{"formula": "TiRuRh2", "sg": "P4/mmm", "xc": "PBEsol", "(ρλ)_avg over directions [10⁻¹⁶ Ω m²]": 5.750, "resistivity–mean free path product in the basal plane [10⁻¹⁶ Ω m²]": 5.995, "ρλ figure of merit for c-axis transport [10⁻¹⁶ Ω m²]": 5.316, "isotropic Poisson ratio (VRH)": 0.284, "polycrystalline longitudinal elastic wave velocity vl [km s⁻¹]": 6.430, "polycrystalline shear wave velocity [km s⁻¹]": 3.529}
{"formula": "Rh2PtIn", "sg": "P4/mmm, tetragonal", "xc": "PBEsol", "(ρλ)_avg over directions [10⁻¹⁶ Ω m²]": 8.448, "resistivity–mean free path product in the basal plane [10⁻¹⁶ Ω m²]": 8.640, "ρλ figure of merit for c-axis transport [10⁻¹⁶ Ω m²]": 8.090, "isotropic Poisson ratio (VRH)": 0.335, "polycrystalline longitudinal elastic wave velocity vl [km s⁻¹]": 4.886, "polycrystalline shear wave velocity [km s⁻¹]": 2.436}
{"formula": "RuAg", "sg": "P3m1", "xc": "r2SCAN", "(ρλ)_avg over directions [10⁻¹⁶ Ω m²]": 8.153, "resistivity–mean free path product in the basal plane [10⁻¹⁶ Ω m²]": 6.245, "ρλ figure of merit for c-axis transport [10⁻¹⁶ Ω m²]": 20.95}
{"formula": "MgZrRuAg", "sg": "P4mm, tetragonal", "xc": "PBEsol", "(ρλ)_avg over directions [10⁻¹⁶ Ω m²]": 14.72, "resistivity–mean free path product in the basal plane [10⁻¹⁶ Ω m²]": 18.90, "ρλ figure of merit for c-axis transport [10⁻¹⁶ Ω m²]": 10.20, "isotropic Poisson ratio (VRH)": 0.314, "polycrystalline longitudinal elastic wave velocity vl [km s⁻¹]": 4.633, "polycrystalline shear wave velocity [km s⁻¹]": 2.411}